Computed values

r2SCAN meta-GGA predicts that CaVTeO6 [P-31c] has an avg. spin mag. moment per V (own + induced) of 1 μB.